Calculated properties

InGaAs<sub>2</sub> in Fdd2, no. 43 | DFT-r2SCAN | atomic volume: 25.5 A^3/atom
Sn<sub>2</sub>Si<sub>3</sub>C<sub>5</sub> in P3m1, no. 156 | LAK | hole eff. mass (directional harmonic avg.): 0.540 m_0
In<sub>4</sub>AlAs<sub>5</sub> in R3m, no. 160, on the lattice of In4AlP5 | DFT-PBEsol | electron band mass: 0.04 m_0
WMoSe<sub>4</sub>, atomically thin sheet, +1.5% uniaxial strain in its plane, at right angles to a shortest lattice vector, other dimensions held | HSE06@PBE | E<sub>vac</sub> − E<sub>CBM</sub>: 3.32 eV